Simulation summary

Formula; Symmetry; Method; Energy of mixing ΔE_mix (reference states: ZrS₂ and ZrSe₂, both in space group P63mc) [meV atom⁻¹]
ZrSeS; Cm, no. 8; r2SCAN+rVV10; 3.987